Q: What does r2SCAN+D3(BJ) give for the (11-20) KLiRhF6 surface in P312 (10.5 Å film)?
A: The magnetic moment is 0.11 μB/atom.